Calculated properties

According to HSE06, Sr on Hf's site next to Y on Hf's site in HfO2 in Pca21 (charge 0, spin 1/2, about C1 symmetry, nucleus: Y with 8 O at 2.10 to 2.53 Å, part of the defect, 4.34 Å from the atom with the most spin) (remark: a lower, rearranged state exists; the electron may be partly the host's own) has an atomic spin population (Voronoi partitioning) of 0.001 electrons and a p contribution to the site's PAW-sphere spin magnetisation of 0.001 electrons. According to PBEsol on HSE06 geometries, Ni on Ti's site in rutile TiO2 in P42/mnm (charge +1, spin 1/2, about C1 symmetry, nucleus: Ti with 6 O at 1.80 to 2.19 Å, 2.19 Å from the atom with the most spin) (remark: this charge is never the stable one; the ground state is unsure) has an atomic spin population (Voronoi partitioning) of -0.013 electrons. At the HSE06 level, an aluminum–aluminum defect pair ($\mathrm{Al_{Sn}}$–$\mathrm{Al_{Sn}}$) in cassiterite (stannic oxide) (charge 0, spin 1, about C1 symmetry, nucleus: Sn with 6 O at 2.06 to 2.10 Å, 3.54 Å from the atom with the most spin) shows an atomic spin population (Voronoi partitioning) of -0.001 electrons, a PAW-sphere s spin population of the atom of -0.001 electrons and a p contribution to the site's PAW-sphere spin magnetisation of -0.001 electrons. According to HSE06, a scandium dopant on a lanthanum site in hexagonal lanthana in P$\bar{3}$m1 (charge -1, spin 1/2, about Cs symmetry, nucleus: La with 7 O at 2.32 to 2.75 Å, 3.98 Å from the atom with the most spin, mean of 2 alike) (remark: the cell is far too small for this state) has an atomic spin population (Voronoi partitioning) of 0.005 electrons, a d contribution to the site's PAW-sphere spin magnetisation of 0.003 electrons and a N$_{f}$↑ − N$_{f}$↓ in the atom's PAW sphere of 0.002 electrons. According to DD-PBE0 on HSE06 geometries, a gallium–platinum defect pair ($\mathrm{Ga_{Si}}$–$\mathrm{Pt_{Si}}$) in silicon (charge 0, spin 1/2, about Cs symmetry, nucleus: Si with 4 Si at 2.35 to 2.36 Å, 3.95 Å from the atom with the most spin, mean of 2 alike) has an atomic spin population (Voronoi partitioning) of 0.037 electrons. At the HSE06 level, a boron–magnesium defect pair ($\mathrm{B_{C}}$–$\mathrm{Mg_{Si}}$) in 4H-silicon carbide (4H polytype, charge -2, spin 1/2, on the quasi-cubic site of C and the quasi-cubic site of Si, about C3v symmetry, nucleus: Si with 1 B at 1.89 Å and 3 C at 1.89 to 1.92 Å, 1.89 Å from the atom with the most spin, mean of 3 alike) shows an atomic spin population (Voronoi partitioning) of 0.019 electrons, a PAW-sphere s spin population of the atom of -0.003 electrons, a p contribution to the site's PAW-sphere spin magnetisation of -0.006 electrons and a d contribution to the site's PAW-sphere spin magnetisation of 0.012 electrons. At the DD-PBE0 on HSE06 geometries level, a sulfur–zinc defect pair ($\mathrm{S_{N}}$–$\mathrm{Zn_{Al}}$) in aluminum nitride (charge +1, spin 1/2, about Cs symmetry, nucleus: Zn with 3 N at 1.91 to 2.14 Å and 1 S at 2.23 Å, part of the defect, 2.14 Å from the atom with the most spin) shows an atomic spin population (Voronoi partitioning) of 0.050 electrons. According to PBEsol on HSE06 geometries, substitutional cobalt in germanium (at the measured lattice, charge -1, spin 1, about C3v symmetry, nucleus: Co with 4 Ge at 2.36 to 2.39 Å, part of the defect and with the most spin) (remark: a mean over unlike nuclei or directions; sensitive to the k-mesh) has an atomic spin population (Voronoi partitioning) of 1.367 electrons. At the DD-PBE0 on HSE06 geometries level, a tantalum dopant on a hafnium site in HZO in Pc (polar orthorhombic phase, Hf and Zr in alternate (001) planes, charge -1, spin 1, about C1 symmetry, nucleus: Hf with 7 O at 2.05 to 2.27 Å, 3.53 Å from the atom with the most spin) shows an atomic spin population (Voronoi partitioning) of 0.006 electrons. According to DD-PBE0 on HSE06 geometries, a chlorine–nitrogen defect pair ($\mathrm{Cl_{O}}$–$\mathrm{N_{O}}$) in monoclinic zirconium dioxide in P2$_{1}$/c (charge -1, spin 1/2, on the O site with 4 Zr at a mean 2.21 Å and the O site with 3 Zr at a mean 2.09 Å, about C1 symmetry, nucleus: Zr with 7 O at 2.06 to 2.28 Å, 3.11 Å from the atom with the most spin) has an atomic spin population (Voronoi partitioning) of 0.174 electrons. According to DD-PBE0 on HSE06 geometries, a lanthanum–nitrogen defect pair ($\mathrm{La_{Zr}}$–$\mathrm{N_{O}}$) in zirconium orthosilicate in I4$_{1}$/amd (charge 0, spin 1, about Cs symmetry, nucleus: Si with 3 O at 1.58 to 1.60 Å and 1 N at 1.79 Å, 1.79 Å from the atom with the most spin) (remark: the ground state is unsure) has an atomic spin population (Voronoi partitioning) of 0.002 electrons. According to DD-PBE0 on HSE06 geometries, Li on Zn's site next to Sn on Ga's site in InGaZnO4 in P2/m (Ga and Zn ordered in rows, charge +1, spin 1/2, about C1 symmetry, nucleus: Sn with 5 O at 1.96 to 2.08 Å, part of the defect, 4.14 Å from the atom with the most spin) has an atomic spin population (Voronoi partitioning) of 0.000 electrons. According to r2SCAN on HSE06 geometries, a lanthanum–lanthanum defect pair ($\mathrm{La_{Hf}}$–$\mathrm{La_{Hf}}$) in hafnon (hafnium orthosilicate) (charge -1, spin 1/2, about C2h symmetry, nucleus: O with 1 Si at 1.61 Å and 2 La at 2.33 to 2.38 Å, with the most spin, mean of 2 alike) has an atomic spin population (Voronoi partitioning) of 0.210 electrons. According to HSE06, a nitrogen–oxygen defect pair ($\mathrm{N_{P}}$–$\mathrm{O_{P}}$) in gallium(III) phosphide (charge 0, spin 1/2, about Cs symmetry, nucleus: P with 4 Ga at 2.36 Å, 6.02 Å from the atom with the most spin, mean of 2 alike) has an atomic spin population (Voronoi partitioning) of 0.015 electrons, a PAW-sphere s spin population of the atom of 0.002 electrons and a p contribution to the site's PAW-sphere spin magnetisation of 0.007 electrons. According to DD-PBE0 on HSE06 geometries, a sulfur–hydrogen defect pair ($\mathrm{S_{O}}$–$\mathrm{H_{i}}$) in quartz (silicon dioxide) in P3$_{2}$21 (charge 0, spin 1/2, about C1 symmetry, nucleus: Si with 3 O at 1.60 to 1.61 Å and 1 S at 2.09 Å, 2.64 Å from the atom with the most spin) (remark: this charge is never the stable one) has an atomic spin population (Voronoi partitioning) of 0.001 electrons. According to DD-PBE0 on HSE06 geometries, an yttrium dopant on a germanium site in alpha-quartz germania (charge +2, spin 3/2, about C1 symmetry, nucleus: Y with 7 O at 1.98 to 2.81 Å, part of the defect, 3.3 Å from the atom with the most spin) (remark: a lower, rearranged state exists; a state with opposed spins is lower; the ground state is unsure) has an atomic spin population (Voronoi partitioning) of -0.012 electrons.